DFT results

2-atom Ag cluster on TiN(111) capped by 1 ML NH occupying the N sites of the following layer, unreacted with the surface by PBEsol (remark: the same calculation in r2SCAN+rVV10 missed its lab check; the flat form may be barely stable, or a saddle; an idealized termination) => energy of the heaped or upright form less the flat-lying form -0.37 eV